Simulation summary

Q: What does BEEF-vdW give for MgPb3S2Se2 (R-3m)?
A: The electron effective mass is 0.27 electron masses.

Q: What does r2SCAN+D3(BJ) give for ZnCdI₃Br (P1)?
A: The electron effective mass is 0.40 electron masses.

Task: estimate the r²SCAN result for SnZnBeSiP₄ (I4̄).
Answer: electron effective mass 0.30 electron masses

Q: What does GGA-PBEsol give for Hg₄Na₄TeSe₃ (Cm)?
A: The electron effective mass is 0.23 electron masses.